First-principles data

La₂MgPd₅ (I4mm, No. 107) / r2SCAN meta-GGA / computed band gap: 0.0 eV